Computed values

Compound	Symmetry	Theory	Result	experiment
BeGa2S4	I-42m	DFT-r2SCAN	mass density 3.40 g/cc; energy relative to competing phases -16 meV/atom; E_coh 3.99 eV per atom	-
Ca2BiI	R-3m	r2SCAN+rVV10	mass density 4.92 g/cc; energy relative to competing phases 25 meV/atom; E_coh 3.46 eV per atom	-
LaMnSi2	Cmcm	DFT-r2SCAN	mass density 5.29 g/cc; energy relative to competing phases -2 meV/atom; E_coh 4.78 eV per atom; DOS at EF 0.38 per eV per atom	-
Sr2PBr	R-3m	r2SCAN+rVV10	mass density 3.79 g/cc; energy relative to competing phases -57 meV/atom; E_coh 4.06 eV per atom	-
Sr2BiI	R-3m	r2SCAN+rVV10	mass density 5.27 g/cc; energy relative to competing phases 14 meV/atom; E_coh 3.44 eV per atom	-
AgIn2Se3I	Cm	r2SCAN+rVV10	mass density 5.46 g/cc; energy relative to competing phases 10 meV/atom; E_coh 3.13 eV per atom	-
sodium hexachlorotitanate(IV)	Fm-3m	r2SCAN+rVV10	mass density 2.37 g/cc; E_coh 3.60 eV per atom	-
Ca2PI	R-3m	r2SCAN+rVV10	mass density 3.38 g/cc; E_coh 4.00 eV per atom	-
antifluorite potassium chlorostannate	-	r2SCAN+rVV10	mass density 2.82 g/cc; E_coh 3.25 eV per atom	density 2.7 g/cm³ (cubic I1_1)